{"compound": "TiNb₂C", "space_group": "P6₃/mmc, no. 194", "method": "PBEsol", "density of states within about 0.2 eV of the Fermi level [states/eV per atom]": 1.133}
{"compound": "SrPd", "space_group": "Cmcm, no. 63", "method": "PBEsol", "density of states within about 0.2 eV of the Fermi level [states/eV per atom]": 0.268, "mean Fermi velocity [10⁵ m/s]": 3.456, "shear modulus (Hill average) [GPa]": 20.69, "Young's modulus (Hill average) [GPa]": 53.59, "Poisson's ratio (Hill average)": 0.295, "longitudinal speed of sound in a polycrystal [km/s]": 3.405}
{"compound": "PtCoO₂", "space_group": "R3̄m, no. 166", "system": "(0001)-plane biaxial strain: +1.5%", "method": "PBE+U", "density of states within about 0.2 eV of the Fermi level [states/eV per atom]": 0.131, "energy relative to the unstrained cell [meV/atom]": 5.464, "mean in-plane stress, positive in tension [GPa]": 5.902}
{"compound": "TiMo", "space_group": "Pm3̄m, no. 221", "method": "LDA", "density of states within about 0.2 eV of the Fermi level [states/eV per atom]": 1.594, "mean Fermi velocity [10⁵ m/s]": 4.522, "elastic constant C11 [GPa]": 255.9, "elastic constant C12 [GPa]": 166.3, "elastic constant C44 [GPa]": -0.68}